1. α-SnO, two-dimensional structure, 4-layer slab: PBE+D3(BJ) theoretical smallest direct gap 1.807 eV [measured: bulk SnO (P4/nmm): smallest direct gap = 2.5 eV]